DFT-LDA run on CdHg₃Te₄ in Amm2, orthorhombic (remark: without LO-TO splitting) finished: highest optical phonon frequency at Γ = 153 cm-1
rMS-RPBEl run on AuSn2 in R-3m (remark: doubtful: it includes the strain energy of another functional's geometry) finished: heat of formation = -0.18 eV/atom [experimental value: AuSn2 (ε, Pbca): formation enthalpy = -42.43 kJ/mol (273 K)]